Computed values

We ran WC on VNbSiN (R3m) (P = 4.5 GPa) and found that its density of states within about 0.2 eV of the Fermi level is 0.955 states/eV per atom and its mean Fermi velocity is 2.974 10⁵ m/s.
When LiIr2Tl (P63/mmc) is calculated with PBEsol, the density of states within about 0.2 eV of the Fermi level is 1.047 states/eV per atom.
When Ta2SiGe (Immm) is calculated with PW91, the density of states within about 0.2 eV of the Fermi level is 0.471 states/eV per atom and the mean Fermi velocity is 6.744 10⁵ m/s.
When PtCoOSe (R3m) (uniaxial [1-100] strain of +2.25%, laterally clamped) is calculated with r2SCAN (remark: doubtful), the density of states within about 0.2 eV of the Fermi level is 0.292 states/eV per atom.
When CaPd2As2 (I4/mmm) is calculated with rSCAN, the density of states within about 0.2 eV of the Fermi level is 0.363 states/eV per atom.
We ran LDA on RbZn2Al2 (I4/mmm) (using the KZn2Al2 cell parameters) and found that its density of states within about 0.2 eV of the Fermi level is 0.519 states/eV per atom.
We ran PBE on a 2D sheet of tantalum(IV) selenide (uniaxial ε = +0.75% along the shortest lattice translation) and found that its density of states within about 0.2 eV of the Fermi level is 0.810 states/eV per atom, its energy relative to the unstrained cell is 0.512 meV/atom and its uniaxial stress, positive in tension is 0.633 N/m.
We ran PBEsol on TiTaNb2N4 (P3m1) (under biaxial strain of +3% in the (0001) plane) and found that its density of states within about 0.2 eV of the Fermi level is 0.333 states/eV per atom, its energy relative to the unstrained cell is 39.78 meV/atom and its mean in-plane stress, positive in tension is 19.85 GPa.
When tau-AlMn is calculated with r2SCAN, the density of states within about 0.2 eV of the Fermi level is 0.697 states/eV per atom, the mean Fermi velocity is 4.537 10⁵ m/s, the spin polarisation near the Fermi level is -38.58 % and the largest spin moment on one atom is 3.215 μB. Experiment gives AlMn (τ, P4/mmm) an ordered moment of 1.94 μB (for Mn).
We ran PBE on SnZr2CGe2 (I-4m2) (-3% biaxial strain in the (001) plane) and found that its density of states within about 0.2 eV of the Fermi level is 0.452 states/eV per atom and its mean in-plane stress, positive in tension is -1.696 GPa.
When PbZn4Se5 (I4/mmm) (at 2 GPa) is calculated with PBEsol, the density of states within about 0.2 eV of the Fermi level is 0.198 states/eV per atom.
When Ti2CSi (Pmmn) is calculated with PBE, the density of states within about 0.2 eV of the Fermi level is 0.391 states/eV per atom.
When CoNi2Cu (P3m1) is calculated with LDA, the density of states within about 0.2 eV of the Fermi level is 1.144 states/eV per atom, the mean Fermi velocity is 2.620 10⁵ m/s, the spin polarisation near the Fermi level is -68.26 % and the largest spin moment on one atom is 1.670 μB.
We ran PBE on Si3C (P-4m2) and found that its density of states within about 0.2 eV of the Fermi level is 0.121 states/eV per atom, its shear modulus (Hill average) is 79.76 GPa, its Young's modulus (Hill average) is 196.6 GPa, its elastic constant C11 is 190.8 GPa, its elastic constant C12 is 81.12 GPa and its elastic constant C13 is 81.65 GPa.
When Sn2TiTaO6 (Pmm2) is calculated with revTPSS (remark: doubtful: a missing or small moment may come from starting with too little spin, or none), the density of states within about 0.2 eV of the Fermi level is 0.331 states/eV per atom.
We ran PBE on TaC (P-62m) and found that its density of states within about 0.2 eV of the Fermi level is 0.585 states/eV per atom.